Simulation summary

At the HSE level, La3GaO6 (lanthanum gallium oxide) (Cmc2_1, no. 36) shows a theoretical min. direct gap of 5.65 eV, a density of 6.15 g/cm3 and a ΔE vs. competing phases of 2 meV/atom.
According to HSE, BaCa6O(PO4)4 (R-3m) has a theoretical min. direct gap of 6.07 eV.
At the HSE level, NaLu2AgO4 (sodium lutetium silver oxide) (P-3m1, no. 164) shows a theoretical min. direct gap of 4.56 eV.
At the HSE level, Na6Si2H5S4F (C2, no. 5) shows a theoretical min. direct gap of 4.94 eV, a density of 1.85 g/cm3 and a ΔE vs. competing phases of 55 meV/atom.
According to HSE, Bi2O3 (I213) has a theoretical min. direct gap of 3.36 eV, a theoretical Eg^SOC of 2.75 eV, a density of 8.46 g/cm3 and a ΔE vs. competing phases of 97 meV/atom. When Bi2O3 (α (bismite), P21/c) is measured, the density is 9.371 g/cm³ (298 K, X-ray density). When Bi2O3 (β) is measured, the band gap is 2.75 eV (powder, particles about 150 nm). When Bi2O3 (β, tetragonal, P-421c) is measured, the band gap is 2.58 eV.
At the HSE level, C (Fd-3m, no. 227) shows a theoretical min. direct gap of 6.99 eV. When C (Fd-3m) is measured, the smallest direct gap is 7.35 eV (diamond).
At the HSE level, BiSc(BO3)2 (R-3, no. 148) shows a theoretical min. direct gap of 5.31 eV.
According to HSE, Na2LiSbTe3 (P2_13, no. 198) has a theoretical min. direct gap of 2.05 eV.
At the HSE level, Bi2S3 (bismuth sulfide) (R-3m, no. 166) shows a theoretical min. direct gap of 1.28 eV. Experimentally, Bi2S3 (Pnma) has a smallest direct gap of 1.7 eV (electrodeposited film).
At the HSE06+D3 level, PbCd7Cl12F6 (P312) shows a theoretical min. direct gap of 3.00 eV, a theoretical Eg^SOC of 2.99 eV, a density of 4.47 g/cm3 and a ΔE vs. competing phases of 90 meV/atom.
According to HSE, NaP (sodium phosphide) (P2_12_12_1, no. 19) has a theoretical min. direct gap of 1.61 eV.
According to HSE, AgBe2InSe4 (silver beryllium indium selenide) (I-4, no. 82) has a theoretical min. direct gap of 2.07 eV, a density of 5.31 g/cm3 and a ΔE vs. competing phases of 43 meV/atom.
According to HSEsol, SrSO4 (P2_1/c, no. 14) has a theoretical min. direct gap of 8.08 eV, a density of 3.92 g/cm3 and a ΔE vs. competing phases of -313 meV/atom. As measured, SrSO4 (celestine, Pnma) has a density of 3.955 g/cm³ (single crystal, 293 K).
At the HSE level, CsScRu(CN)6 (F-43m, no. 216) shows a theoretical min. direct gap of 4.42 eV and a theoretical Eg^SOC of 4.16 eV.
According to HSE, LiBaPdAlS4 (I-4, no. 82) has a theoretical min. direct gap of 1.49 eV, a theoretical Eg^SOC of 1.48 eV, a density of 3.91 g/cm3 and a ΔE vs. competing phases of 76 meV/atom.
According to HSE, Sr19O18(O2) (P4/n, no. 85) has a theoretical min. direct gap of 4.24 eV.
According to HSE, PtMo2O8 (platinum molybdenum oxide) (C2/c, no. 15) has a theoretical min. direct gap of 2.54 eV, a density of 6.45 g/cm3 and a ΔE vs. competing phases of 78 meV/atom.
At the HSE level, Ba3HfTi2O9 (barium hafnium titanium oxide) (P-3m1, no. 164) shows a theoretical min. direct gap of 3.80 eV and a theoretical Eg^SOC of 3.65 eV.
According to HSE, MnW6O12 (manganese tungsten oxide) (R-3, no. 148) has a theoretical min. direct gap of 2.14 eV.
According to r²SCAN+U, KLi8CuCo5Si5O20 (Cc, no. 9) has a theoretical min. direct gap of 2.65 eV.
At the HSE level, TmTe2 (thulium telluride) (Pnnm, no. 58) (remark: 4f levels left out) shows a theoretical min. direct gap of 1.54 eV and a theoretical Eg^SOC of 0.58 eV.
At the HSE level, CaTh(PO4)2 (P2_1, no. 4) shows a theoretical min. direct gap of 6.49 eV.
At the HSE level, CuMgBeAlS4 (Pc, no. 7) shows a theoretical min. direct gap of 4.04 eV.
According to HSE, Na3Li4Ag2As3 (sodium lithium silver arsenide) (Cc, no. 9) has a theoretical min. direct gap of 0.84 eV and a theoretical Eg^SOC of 0.77 eV.